* V5Si3 (I4/mcm), (101) surface, ending in V over Si: r2SCAN perpendicular relaxation of the outermost vanadium atoms away from the slab's central plane -0.41 Å
* monoclinic ZnAu₂F₈ (001) surface (P2₁/c, no. 14), F-terminated, with F and Au beneath: r2SCAN perpendicular relaxation of the outermost fluorine atoms away from the slab's central plane 0.20 Å
* monoclinic Zn₂MoO₄(TeO₃) (P2₁, no. 4), (101) face, Zn-terminated, with O beneath: r2SCAN perpendicular relaxation of the outermost zinc atoms away from the slab's central plane -0.53 Å
* trigonal CaZn₂Sb₂ (101̄2) surface (P3̄m1, no. 164), terminated by a half-occupied layer of Ca, with Zn beneath: r2SCAN+rVV10 perpendicular relaxation of the outermost calcium atoms away from the slab's central plane -0.26 Å
* orthorhombic Y2TiO5 (Pnma), (001) surface, ending in O over Y: r2SCAN perpendicular relaxation of the outermost oxygen atoms away from the slab's central plane -0.08 Å
* calcium metagermanate wollastonite (011̄) surface, O-terminated, with 2 O beneath: r2SCAN perpendicular relaxation of the outermost oxygen atoms away from the slab's central plane -0.07 Å
* Mg3In (P63/mmc), (10-11) surface, ending in MgIn over 2 Mg: r2SCAN perpendicular relaxation of the outermost indium atoms away from the slab's central plane -0.11 Å, perpendicular relaxation of the outermost magnesium atoms away from the slab's central plane 0.01 Å
* tetragonal NbPd₃Zn₂ (100) surface (P4/mmm, no. 123), terminated by a half-occupied layer of NbZn₂, with 3 Pd beneath: r2SCAN perpendicular relaxation of the outermost niobium atoms away from the slab's central plane -0.19 Å, perpendicular relaxation of the outermost zinc atoms away from the slab's central plane -0.07 Å
* monoclinic Sm₅Ir₂ (001) surface (C2/c, no. 15), SmIr-terminated, with Sm beneath: r2SCAN perpendicular relaxation of the outermost samarium atoms away from the slab's central plane -0.11 Å, perpendicular relaxation of the outermost iridium atoms away from the slab's central plane -0.31 Å
* tetragonal iron(II) sulfide (001) surface, S-terminated, with 2 Fe beneath: r2SCAN+rVV10 perpendicular relaxation of the outermost sulfur atoms away from the slab's central plane 0.03 Å
* orthorhombic RhBi₃ (101) surface (Pnma, no. 62), Bi-terminated, with Bi, Bi and Bi beneath: r2SCAN+rVV10 perpendicular relaxation of the outermost bismuth atoms away from the slab's central plane -0.01 Å
* monoclinic Ca₅VO₆ (131) surface (C2/m, no. 12), Ca₅VO₆-terminated, with Ca₅VO₆ beneath: r2SCAN+U perpendicular relaxation of the outermost oxygen atoms away from the slab's central plane -0.05 Å, perpendicular relaxation of the outermost calcium atoms away from the slab's central plane 0.00 Å, perpendicular relaxation of the outermost vanadium atoms away from the slab's central plane -0.20 Å
* rock-salt cadmium sulfide (100) surface (Fm3̄m, no. 225), CdS-terminated, with CdS beneath: r2SCAN perpendicular relaxation of the outermost cadmium atoms away from the slab's central plane -0.10 Å, perpendicular relaxation of the outermost sulfur atoms away from the slab's central plane 0.10 Å
* tetragonal FeIr₃ (101) surface (I4/mmm, no. 139), terminated by a half-occupied layer of Fe, with Ir beneath: r2SCAN perpendicular relaxation of the outermost iron atoms away from the slab's central plane -0.20 Å
* monoclinic Ba₂Ag(PO₄)₂ (201̄) surface (C2/m, no. 12), Ba-terminated, with O beneath: r2SCAN perpendicular relaxation of the outermost barium atoms away from the slab's central plane -0.30 Å
* tetragonal FeNi₈ (110) surface (I4/mmm, no. 139), terminated by 3 Ni, with FeNi₂ beneath: r2SCAN perpendicular relaxation of the outermost nickel atoms away from the slab's central plane -0.05 Å
* orthorhombic MgNiSnO₄ (101) surface (Imma, no. 74), terminated by a half-occupied layer of Ni, with Mg beneath: r2SCAN+U perpendicular relaxation of the outermost nickel atoms away from the slab's central plane -0.22 Å
* orthorhombic chromium vanadate (001) surface (Cmcm, no. 63), terminated by a half-occupied layer of Cr, with O beneath: r2SCAN+U perpendicular relaxation of the outermost chromium atoms away from the slab's central plane -0.35 Å
* RbCrO3Cl (P21/c), (001) surface, ending in O over O: r2SCAN perpendicular relaxation of the outermost oxygen atoms away from the slab's central plane -0.14 Å
* MnSiF6 (R-3), (10-14) surface, ending in F over F and MnSiF2: r2SCAN+U perpendicular relaxation of the outermost fluorine atoms away from the slab's central plane 0.00 Å
* Ba2YCu2CoO7 (Pmmm), (011) surface, ending in half a plane of O over CuO: r2SCAN perpendicular relaxation of the outermost oxygen atoms away from the slab's central plane -0.30 Å
* monoclinic KEuPdO₃ (100) surface (C2/m, no. 12), O-terminated, with EuO beneath: r2SCAN perpendicular relaxation of the outermost oxygen atoms away from the slab's central plane -0.05 Å
* BaSr2AlO4F (I4/mcm), (100) surface, ending in Sr over 2 O: r2SCAN perpendicular relaxation of the outermost strontium atoms away from the slab's central plane -0.08 Å
* CdIn2SnAs4 (I-42m), (101) surface, ending in half a plane of Cd over As: r2SCAN+rVV10 perpendicular relaxation of the outermost cadmium atoms away from the slab's central plane -0.95 Å
* monoclinic Ba₃Mg₂As₄ (201̄) surface (C2/m, no. 12), terminated by a half-occupied layer of Ba, with As beneath: r2SCAN+rVV10 perpendicular relaxation of the outermost barium atoms away from the slab's central plane -0.27 Å
* orthorhombic Y₃SiS₂ (001) surface (Immm, no. 71), YS-terminated, with YSi beneath: r2SCAN perpendicular relaxation of the outermost yttrium atoms away from the slab's central plane -0.17 Å, perpendicular relaxation of the outermost sulfur atoms away from the slab's central plane 0.00 Å
* spinel magnesium indium sulfide (110) surface, terminated by a half-occupied layer of S, with a half-occupied layer of In, a half-occupied layer of S and MgInS₂ beneath: r2SCAN perpendicular relaxation of the outermost sulfur atoms away from the slab's central plane 0.15 Å
* tetragonal BaAg₂BiP (100) surface (P4/nmm, no. 129), BaAg₂BiP-terminated, with BaAg₂BiP beneath: r2SCAN+rVV10 perpendicular relaxation of the outermost barium atoms away from the slab's central plane -0.20 Å, perpendicular relaxation of the outermost bismuth atoms away from the slab's central plane 0.19 Å, perpendicular relaxation of the outermost phosphorus atoms away from the slab's central plane -0.14 Å
* tetragonal Ti₄MoC₄ (001) surface (I4/m, no. 87), Ti₄MoC₄-terminated, with Ti₄MoC₄ beneath: r2SCAN perpendicular relaxation of the outermost molybdenum atoms away from the slab's central plane -0.18 Å, perpendicular relaxation of the outermost carbon atoms away from the slab's central plane 0.06 Å, perpendicular relaxation of the outermost titanium atoms away from the slab's central plane -0.09 Å
* EuAuAs (P63/mmc), (0001) surface, ending in half a plane of Eu over AuAs: r2SCAN perpendicular relaxation of the outermost europium atoms away from the slab's central plane -0.36 Å
* Ni5Si (Cmmm), (131) surface, ending in Ni5Si over Ni5Si: r2SCAN perpendicular relaxation of the outermost nickel atoms away from the slab's central plane -0.03 Å, perpendicular relaxation of the outermost silicon atoms away from the slab's central plane -0.02 Å
* Sr3Al2Sn2 (Immm), (011) surface, ending in half a plane of Sr over Sr and Sn: r2SCAN perpendicular relaxation of the outermost strontium atoms away from the slab's central plane -0.38 Å